Calculated properties

We ran r2SCAN ΔSCF on r2SCAN+rVV10 geometries on a surface F atom (bonded to 2 Hf; 0.3 Å below the adsorbate-free surface's top heavy atom; one of 2 alike) beside intact adsorbed Hf(NEtMe)4 on fluorinated m-HfO2(-111) at a coverage of 18.3 F atoms nm⁻² (coverage 0.76 per nm²) (remark: its lab check passed, but had no case like this; the surface is metastable, as it has a lower form; a bond of the surface opens) and found that its core-level F 1s binding energy (from the vacuum level of the adsorbate-free surface, calibrated to one measured line) is 692.32 eV.